Simulation summary

GaAl3As4 (I-42m), neutral Ga-on-Al antisite (site 2 of 2), 32-atom cell by HSE → calculated E_gap (HOMO-LUMO) 2.062 eV
Cd2Sn3ZnO6 (Cm), neutral Cu interstitial, 24-atom cell by HSE06+D3(BJ) → calculated E_gap (HOMO-LUMO) 0.000 eV
ordered Cd0.5Hg0.5S (I-42d) by DFT-LDA → calculated E_gap (HOMO-LUMO) 0.063 eV
Sb4Te3 (R-3m), Mg substituting for Sb (6-fold site), 1 in 16 by GGA-PBEsol → calculated E_gap (HOMO-LUMO) 0.000 eV
magnesium cyanamide (MgCN2) (R-3m), cobalt substitutional on magnesium (Co_{Mg}), 1 out of 16 by HSE (remark: doubtful: two programs disagree under PBEsol) → calculated E_gap (HOMO-LUMO) 4.050 eV, net μ_spin per cell 3 μB, largest atomic spin magnetic moment 2.691 μB
NaSc2BiO6 (R3), neutral bismuth vacancy defect (v_{Bi}), supercell of 40 atoms by HSE → calculated E_gap (HOMO-LUMO) 1.595 eV, net μ_spin per cell 5 μB, largest atomic spin magnetic moment 0.814 μB
AgCuCdSiS4 (I-4), Sb substituting for Cd, 1 in 4 by HSEsol → calculated E_gap (HOMO-LUMO) 0.000 eV
Pb7SnSe8 (P-1), neutral selenium vacancy defect (v_{Se}) (site 3 of 4), supercell of 32 atoms by r²SCAN → calculated E_gap (HOMO-LUMO) 0.152 eV
SbTe (P-3m1) by LDA (VWN) → calculated E_gap (HOMO-LUMO) 0.000 eV
InGa3Al2As6 (P1), neutral arsenic self-interstitial (As_{i}), supercell of 24 atoms by vdW-DF2 → calculated E_gap (HOMO-LUMO) 0.000 eV
ordered Mg0.25Cd0.75O (Cmmm), neutral hydrogen interstitial (H_{i}), supercell of 32 atoms by TM → calculated E_gap (HOMO-LUMO) 0.000 eV
Li2MnTeO6 (R3), phosphorus substitutional on oxygen (P_{O}) (site 2 of 2), 8.33% P doping by HSE12 → calculated E_gap (HOMO-LUMO) 0.827 eV, net μ_spin per cell 7 μB, largest atomic spin magnetic moment 3.221 μB
CsK2ScP2O8 (P-3m1), neutral P interstitial, 28-atom cell by GGA-PBEsol → calculated E_gap (HOMO-LUMO) 0.705 eV
Bi3O4Br (P4/mmm), neutral bismuth vacancy defect (v_{Bi}) (8-fold site), supercell of 32 atoms by HSE → calculated E_gap (HOMO-LUMO) 0.000 eV
ordered Mg0.4Cd0.4Zn0.2S (Imm2), arsenic substitutional on sulfur (As_{S}) (site 5 of 5), 1 out of 15 by DD-r²SCANH → calculated E_gap (HOMO-LUMO) 1.610 eV, net μ_spin per cell 1 μB, largest atomic spin magnetic moment 0.401 μB
SnCr2Te4 (I41/amd), neutral tellurium-on-chromium antisite (Te_{Cr}), supercell of 28 atoms by r²SCAN → calculated E_gap (HOMO-LUMO) 0.000 eV
LiMnPO5 (P-1), neutral manganese-on-lithium antisite (Mn_{Li}), supercell of 32 atoms by GGA-PBEsol → calculated E_gap (HOMO-LUMO) 0.000 eV
HgTe (P3221), Co substituting for Hg, 8.33% Co by MS0 → calculated E_gap (HOMO-LUMO) 0.050 eV
In3GaAs3Sb (Pmm2), Ge substituting for As (next to 2 Ga and 2 In), 1 in 12 by r²SCAN → calculated E_gap (HOMO-LUMO) 0.000 eV
Ta3VN4 (P-6m2), neutral vanadium-on-tantalum antisite (site 2 of 2), supercell of 32 atoms by HSE → calculated E_gap (HOMO-LUMO) 0.000 eV
HgCoC4N4Se4 (P1), oxygen substitutional on nitrogen (O_{N}), 1 out of 8 by HSE → calculated E_gap (HOMO-LUMO) 1.157 eV, net μ_spin per cell 5 μB, largest atomic spin magnetic moment 2.562 μB
Ge3Ga2Si31 (Fmm2), middle pair by DFT-LDA → calculated E_gap (HOMO-LUMO) 0.000 eV
In4BiTe2 (I41/amd), lead substitutional on bismuth (Pb_{Bi}), 1 out of 4 by MS0 → calculated E_gap (HOMO-LUMO) 0.000 eV
Ba2Mg2Sb2O (P63/mmc), neutral O vacancy, 42-atom cell by DD-RSH-CAM → calculated E_gap (HOMO-LUMO) 0.786 eV
Ta3Nb2V2N7 (P3m1), tin substitutional on niobium (Sn_{Nb}) (site 1 of 2), 12.5% Sn doping by N12 → calculated E_gap (HOMO-LUMO) 0.000 eV
MgZn7S4Se4 (Cm), I substituting for S (site 2 of 4), 1 in 8 by GAM → calculated E_gap (HOMO-LUMO) 0.000 eV
Pb3SnSeTe3 (R3m), arsenic substitutional on tellurium (As_{Te}) (site 1 of 3), 1 out of 12 by WC → calculated E_gap (HOMO-LUMO) 0.000 eV
ordered In0.8Ga0.2As0.6Sb0.4 (Cm), neutral antimony vacancy defect (v_{Sb}) (next to 1 Ga and 3 In), supercell of 30 atoms by r²SCAN+D3(BJ)-ATM (remark: doubtful: the moment doesn't fit the electron count, so bands are partly filled on this k-mesh) → calculated E_gap (HOMO-LUMO) 0.000 eV
Ga7P4As2Sb (Cm), neutral Ga vacancy (site 2 of 7), 42-atom cell by GGA-PBEsol (remark: doubtful: the moment doesn't fit the electron count, so bands are partly filled on this k-mesh) → calculated E_gap (HOMO-LUMO) 0.000 eV
In5AlAs3Sb3 (Pm), neutral hydrogen interstitial (H_{i}), supercell of 24 atoms by DFT-LDA → calculated E_gap (HOMO-LUMO) 0.000 eV
Pt2AgS3 (P-3m1), neutral platinum-on-silver antisite (Pt_{Ag}), supercell of 36 atoms by HSE → calculated E_gap (HOMO-LUMO) 0.000 eV, net μ_spin per cell 1 μB, largest atomic spin magnetic moment 0.523 μB
Cd2Sn2As3Sb (C2) by r²SCAN → calculated E_gap (HOMO-LUMO) 0.017 eV